HfTaMn2 [P4/mmm] | SCAN | net magnetization: 0.11 μ_B/atom